DFT results

Calculations on antipolar orthorhombic (Pbca) ZrO2 with Si on 6.25% of the cation sites (clamped to the polar phase's (001) plane at -1% biaxial strain, in its own lowest orientation, one quasi-random Zr30Si2O64 cell) with r²SCAN+rVV10 (remark: not checked against measurements) yield a shortest edge of the pseudocubic cell of 4.998 Å, a middle edge of the pseudocubic cell of 5.073 Å and a longest edge of the pseudocubic cell of 5.253 Å.

Calculations on Cr-doped, O-deficient tetragonal ZrO₂ (P42/nmc) with Cr on 12.5% of cation sites and compensating vacancies on 3.12% of O sites (fully relaxed, single Zr₂₈Cr₄O₆₂ SQS) with r²SCAN+rVV10 (remark: not checked against measurements; the tetragonal cell is distorted, and is tetragonal only on average) yield a shortest edge of the pseudocubic cell of 5.057 Å, a middle edge of the pseudocubic cell of 5.095 Å and a longest edge of the pseudocubic cell of 5.130 Å.

Calculations on Al-doped, O-deficient tetragonal ZrO₂ (P42/nmc) with Al on 18.8% of cation sites and compensating vacancies on 4.69% of O sites (fully relaxed, single Zr₂₆Al₆O₆₁ SQS) with r²SCAN (remark: not checked against measurements; the tetragonal cell is distorted, and is tetragonal only on average) yield a shortest edge of the pseudocubic cell of 5.022 Å, a middle edge of the pseudocubic cell of 5.075 Å and a longest edge of the pseudocubic cell of 5.188 Å.

Calculations on antipolar orthorhombic (Pbca) Hf0.5Zr0.5O2 with uncompensated vacancies on 3.12% of the O sites (stress-free, one quasi-random Hf16Zr16O62 cell) with r²SCAN+rVV10 (remark: not checked against measurements) yield a shortest edge of the pseudocubic cell of 5.013 Å, a middle edge of the pseudocubic cell of 5.046 Å and a longest edge of the pseudocubic cell of 5.239 Å.

Calculations on Sc-doped, O-deficient tetragonal Hf₀.₅Zr₀.₅O₂ (P42/nmc) with Sc on 12.5% of cation sites and compensating vacancies on 3.12% of O sites (Hf₁₄Zr₁₄Sc₄O₆₂ SQS supercell, one configuration, matched to the polar phase's (111) plane at -2% biaxial strain, own lowest-energy orientation) with r²SCAN+rVV10 (remark: not checked against measurements) yield a shortest edge of the pseudocubic cell of 5.048 Å, a middle edge of the pseudocubic cell of 5.052 Å and a longest edge of the pseudocubic cell of 5.127 Å.

With HSE06, we obtain for monoclinic (P21/c) HfO₂ with La on 3.12% and Al on 3.12% of cation sites and compensating vacancies on 1.56% of O sites (fully relaxed, single Hf₃₀LaAlO₆₃ SQS) (remark: not checked against measurements) a shortest edge of the pseudocubic cell of 5.130 Å, a middle edge of the pseudocubic cell of 5.167 Å and a longest edge of the pseudocubic cell of 5.313 Å.

With PBEsol, we obtain for Ba-doped, O-deficient tetragonal ZrO₂ (P42/nmc) with Ba on 3.12% of cation sites and compensating vacancies on 1.56% of O sites (Zr₃₁BaO₆₃ SQS supercell, one configuration, matched to the polar phase's (001) plane at 0% biaxial strain, own lowest-energy orientation) (remark: not checked against measurements; the tetragonal cell has distorted in this method) a shortest edge of the pseudocubic cell of 5.052 Å, a middle edge of the pseudocubic cell of 5.112 Å and a longest edge of the pseudocubic cell of 5.276 Å.

Calculations on antipolar Pbca-HfO₂ with 18.8% of the host cations replaced by samarium and 4.69% of the oxygen sites left vacant to compensate (fully relaxed, single Hf₂₆Sm₆O₆₁ SQS) with r²SCAN (remark: not checked against measurements; a more distorted form of the stress-free antipolar phase is lower) yield a shortest edge of the pseudocubic cell of 5.122 Å, a middle edge of the pseudocubic cell of 5.162 Å and a longest edge of the pseudocubic cell of 5.261 Å.